Simulation summary

Task: estimate the SevenNet-0 (machine-learned potential) result for a neutral Cl vacancy in Cs2PtCl2Br2 in Pmm2 (28-atom cell, from the pure elements).
Answer: formation energy 1.96 eV

Q: What does DFT (PBEsol) give for a neutral Cd-site vacancy (site 1 of 4) in tetragonal Cd5Hg3Te8 in #81 (32-atom cell, from the pure elements)?
A: The formation energy is 2.14 eV.

Task: estimate the DFT (PBEsol) result for a neutral Sr-site vacancy in rhombohedral SrTa3O6 in #160 (50-atom cell, from the pure elements).
Answer: formation energy -1.92 eV

Q: What does DFT-LDA give for neutral N at an interstitial site in hexagonal BaSr in #194 (36-atom cell, Ba-rich) (remark: doubtful: it includes the strain energy of another functional's geometry)?
A: The formation energy is -2.64 eV.

Task: estimate the r2SCAN meta-GGA result for neutral Cu at an interstitial site in orthorhombic Sc5SbBi4 in #71 (30-atom cell, from the pure elements).
Answer: formation energy 0.49 eV

Q: What does PET-OMAD-S (machine-learned potential) give for neutral antisite Ge on the Al sublattice in hexagonal BaAlGe in #194 (48-atom cell, from the pure elements)?
A: The formation energy is -0.16 eV.

Q: What does r2SCAN meta-GGA give for neutral N at an interstitial site in rhombohedral Ti4C3O in #166 (32-atom cell, from the pure elements)?
A: The formation energy is 1.58 eV.

Task: estimate the MACE-MPA-0 (machine-learned potential) result for a neutral Np-site vacancy in hexagonal NpB2 in #191 (24-atom cell, B-rich).
Answer: formation energy 1.73 eV